* SrPbS2 (P4/mmm): PBEsol modulus of rigidity (Hill average) 31.25 GPa, Hill-averaged Young's modulus 79.26 GPa, largest normal-mode wavenumber at the simulation cell's Brillouin-zone center 215.8 cm⁻¹, Poisson's ratio from the Hill-averaged bulk and shear moduli 0.268, polycrystalline longitudinal sound velocity 4.162 km/s, shear sound speed (polycrystalline) 2.342 km/s